Calculated properties

## trigonal Ta2Te3Se [P-3m1]
DFT (LDA) results
remark: doubtful: it includes the strain energy of another functional's geometry
enthalpy of mixing ΔH_mix from the P-3m1 end members TaSe2 and TaTe2: 7.351 meV atom⁻¹